DFT results

| Crystal | System | Method | Shortest bond length Ir-Ir [Å] | Longest bond length Ir-Ir [Å] | Bond length Ir-O (to the adsorbate) [Å] |
|---|---|---|---|---|---|
| adsorbate-free Ir (111) facet | surface Ir atom (bonded to 9 Ir, and to O of the adsorbate; 0.1 Å above the adsorbate-free surface's top heavy atom; one of 2 alike) beside intact adsorbed OH, coverage 0.98 per nm² | r²SCAN+rVV10 | 2.68 | 2.79 | 2.13 |